orthorhombic YTh2H6 (Immm), pair: Th Y by PET-MAD, in a cluster expansion on structures that the potential relaxed and DFT didn't → share of antisites at 1000 K by a learned potential's cluster expansion 66.7 %, ordering energy by a learned potential's cluster expansion 1 meV per atom
orthorhombic Pd3Au2Cd (Cmmm), pair: Au Cd by PET-MAD, in a cluster expansion on structures that the potential relaxed and DFT didn't → share of antisites at 1000 K by a learned potential's cluster expansion 66.7 %, ordering energy by a learned potential's cluster expansion 7 meV per atom